SrCu3Zr4O12 in Im-3 / r2SCAN meta-GGA / gap slope with pressure: 2.5 meV/GPa / calculated gap slope with log volume: -0.50 eV / calculated least direct gap slope with log volume: -0.35 eV / log moment slope with log volume: 0.14 / hydrostatic bulk modulus: 201 GPa
BaPtF in R-3m / r2SCAN meta-GGA / gap slope with pressure: 21.0 meV/GPa / calculated gap slope with log volume: -1.57 eV / calculated least direct gap slope with log volume: -1.42 eV / hydrostatic bulk modulus: 74.5 GPa